DFT results

Task: estimate the PBEsol result for rutile-type zirconium(IV) oxide (under biaxial strain of -1% in the (001) plane).
Answer: E(ε) − E(0) 2.984 meV/atom and mean in-plane stress σ∥ (positive = tensile) -3.480 GPa

Task: estimate the PBE result for ordered In0.5Al0.5P (No. 156) (under biaxial strain of +1% in the (0001) plane) (remark: without LO-TO splitting).
Answer: maximum zone-center phonon frequency (no LO-TO splitting) 418 1/cm